Task: estimate the DFT (PBEsol) result for the step along [0001] on the (10-10) surface of Ru in P63/mmc (unreconstructed, terrace ending in a close pair of planes, one layer high, from the vicinal (6-1-50) surface with terraces 14.8 Å wide, second lowest-energy edge termination in PBEsol, whose least coordinated atom is Ru with 5 neighbours) (remark: such dipoles came out smaller than the few measured ones).
Answer: step-induced dipole moment μ per edge repeat (μ > 0 lowers the work function) 0.414 D

Q: What does LDA on rescaled PBEsol geometries give for the ledge along [011] on the (100) surface terminated by the Al layer of NiAl in Pm-3m (unreconstructed, one layer high, from the vicinal (3 -1 1) surface with terraces 6.1 Å wide, third lowest-energy edge termination in PBEsol at midway chemical potentials, whose least coordinated atom is Al with 4 neighbours, with 1 more Al atom per period than the crystal and its terraces would have) (remark: such dipoles came out smaller than the few measured ones)?
A: The step-induced dipole moment μ per edge repeat (μ > 0 lowers the work function) is -0.255 D.

Q: What does r²SCAN+rVV10 on rescaled PBEsol geometries give for the step edge parallel to [001] between (110) terraces of MoSi2 (C11b structure, unreconstructed, one layer high, from the vicinal (320) surface with terraces 11.3 Å wide) (remark: such dipoles came out smaller than the few measured ones)?
A: The step-induced dipole moment μ per edge repeat (μ > 0 lowers the work function) is -0.716 D.

Q: What does r²SCAN+rVV10 on rescaled PBEsol geometries give for the close-packed B-type step (triangular microfacet) on the (111) surface of CoSi2 (fluorite structure, unreconstructed, terrace ending in a whole Si-Co-Si layer, one layer high, from the vicinal (331) surface with terraces 7.6 Å wide, third lowest-energy edge termination in PBEsol at midway chemical potentials, whose least coordinated atom is Co with 4 neighbours, with 1 fewer Si atom per period than the crystal and its terraces would have) (remark: run without spin, though a magnetic state lies lower; such dipoles came out smaller than the few measured ones)?
A: The step-induced dipole moment μ per edge repeat (μ > 0 lowers the work function) is 0.494 D.

Task: estimate the r²SCAN+rVV10 on rescaled PBEsol geometries result for the step along [001] on the (110) surface of Ta in Im-3m (unreconstructed, one layer high, from the vicinal (320) surface with terraces 11.6 Å wide) (remark: such dipoles came out smaller than the few measured ones).
Answer: step-induced dipole moment μ per edge repeat (μ > 0 lowers the work function) 0.504 D

Q: What does LDA on rescaled PBEsol geometries give for the ledge along [010] on the (100) surface terminated by the Al layer of RuAl in Pm-3m (unreconstructed, one layer high, from the vicinal (301) surface with terraces 8.9 Å wide, second lowest-energy edge termination in PBEsol at midway chemical potentials, whose least coordinated atom is Al with 8 neighbours, with 0.5 fewer Al atoms per period than the crystal and its terraces would have) (remark: such dipoles came out smaller than the few measured ones)?
A: The step-induced dipole moment μ per edge repeat (μ > 0 lowers the work function) is -0.631 D.

Task: estimate the LDA on rescaled PBEsol geometries result for the step edge parallel to [011] between (100) terraces of Al in Fm-3m (unreconstructed, one layer high, from the vicinal (7 -1 1) surface with terraces 9.9 Å wide) (remark: such dipoles came out smaller than the few measured ones).
Answer: step-induced dipole moment μ per edge repeat (μ > 0 lowers the work function) 0.040 D

Task: estimate the LDA on rescaled PBEsol geometries result for the close-packed step with a square microfacet (A-step) on the N termination of the (111) surface of TiN in Fm-3m (unreconstructed, one layer high, from the vicinal (113) surface with terraces 4.3 Å wide, lowest-energy edge termination in PBEsol at midway chemical potentials, whose least coordinated atom is N with 3 neighbours, with 0.33 fewer N atoms per period than the crystal and its terraces would have) (remark: such dipoles came out smaller than the few measured ones).
Answer: step-induced dipole moment μ per edge repeat (μ > 0 lowers the work function) 0.964 D

Task: estimate the DFT (PBEsol) result for the step along [1-11] on the (110) surface of W in Im-3m (unreconstructed, one layer high, from the vicinal (6 5 -1) surface with terraces 14.2 Å wide) (remark: such dipoles came out smaller than the few measured ones).
Answer: step-induced dipole moment μ per edge repeat (μ > 0 lowers the work function) 0.152 D

Q: What does r²SCAN+rVV10 on rescaled PBEsol geometries give for the loosely packed step along the [11-2] direction on the (111) facet of Ir in Fm-3m (unreconstructed, one layer high, from the vicinal (465) surface with terraces 13.6 Å wide) (remark: such dipoles came out smaller than the few measured ones)?
A: The step-induced dipole moment μ per edge repeat (μ > 0 lowers the work function) is 0.382 D.

Task: estimate the DFT (PBEsol) result for the step edge parallel to [0-11] (vicinal tilt toward (100)) between (211) terraces of Mo in Im-3m (unreconstructed, one layer high, from the vicinal (311) surface with terraces 7.2 Å wide) (remark: such dipoles came out smaller than the few measured ones).
Answer: step-induced dipole moment μ per edge repeat (μ > 0 lowers the work function) 0.161 D

Q: What does r²SCAN+rVV10 on rescaled PBEsol geometries give for the close-packed B-type step (triangular microfacet) on the (111) surface of Rh in Fm-3m (unreconstructed, one layer high, from the vicinal (331) surface with terraces 5.4 Å wide) (remark: such dipoles came out smaller than the few measured ones)?
A: The step-induced dipole moment μ per edge repeat (μ > 0 lowers the work function) is 0.175 D.

Q: What does r²SCAN+rVV10 on rescaled PBEsol geometries give for the {100}-microfaceted close-packed step (A step) on the (111) surface of Cu in Fm-3m (unreconstructed, one layer high, from the vicinal (335) surface with terraces 8.0 Å wide) (remark: such dipoles came out smaller than the few measured ones)?
A: The step-induced dipole moment μ per edge repeat (μ > 0 lowers the work function) is 0.136 D.

Q: What does DFT (PBEsol) give for the close-packed step edges (alternating A/B) on the (0001) face of Ti in P63/mmc (unreconstructed, one layer high, from the vicinal (01-19) surface with terraces 11.3 Å wide, mean of two alternating steps) (remark: such dipoles came out smaller than the few measured ones)?
A: The step-induced dipole moment μ per edge repeat (μ > 0 lowers the work function) is 0.382 D.

Task: estimate the LDA on rescaled PBEsol geometries result for the loosely packed step along the [11-2] direction on the (111) facet of Al3Sc (L12 structure, unreconstructed, one layer high, from the vicinal (132) surface with terraces 5.8 Å wide, lowest-energy edge termination in PBEsol at midway chemical potentials, whose least coordinated atom is Sc with 6 neighbours, with 0.33 more Sc atoms per period than the crystal and its terraces would have) (remark: such dipoles came out smaller than the few measured ones).
Answer: step-induced dipole moment μ per edge repeat (μ > 0 lowers the work function) 1.308 D

Task: estimate the LDA on rescaled PBEsol geometries result for the {100}-microfaceted close-packed step (A step) on the (111) surface of NiSi2 (fluorite structure, unreconstructed, terrace ending in a whole Si-Ni-Si layer, one layer high, from the vicinal (335) surface with terraces 12.1 Å wide, second lowest-energy edge termination in PBEsol at midway chemical potentials, whose least coordinated atom is Si with 5 neighbours, with 1 more Si atom per period than the crystal and its terraces would have) (remark: rough, as it depends on the slab's thickness; such dipoles came out smaller than the few measured ones).
Answer: step-induced dipole moment μ per edge repeat (μ > 0 lowers the work function) -0.100 D